Calculated properties

RhYSi3 (space group I4mm, tetragonal) was studied in r²SCAN (remark: metallic, and in good metals electrons carry most of the heat), where its B/G equals 2.17, its speed of sound (longitudinal) equals 6.22 km/s, its transverse sound velocity equals 3.32 km/s, its mean sound velocity vm equals 3.71 km/s, its Debye temperature equals 431 K and its theoretical minimum κL equals 1.1 W m⁻¹ K⁻¹.